Simulation summary

When an N dangling bond (backed by two Si) with Se in place of the N near the interface of Si2N2O on Si(001) (0.4 Å into the amorphous Si2N2O from interface 1) is calculated with HSE06 hybrid DFT (remark: one site in one model; shallow levels aren't counted), the most stable charge state over the full Si bandgap is 0.00 e.
When an O vacancy near the interface of a nitrogen-treated SiO2 layer on Si(001) (at a depth of 0.1 Å in amorphous SiO2 from interface 1, 2-fold coordinated by Si) is calculated with TASK (remark: one site in one model; shallow levels aren't counted), the most stable charge state over the full Si bandgap is 0.00 e.